DFT results

crystal, space group, method, remark, energy of mixing from TiO2 and GeO2 in the P6222 structure [meV/atom]
Ti2GeO6, C222, PBE, doubtful: it includes the strain energy of another functional's geometry, -27.16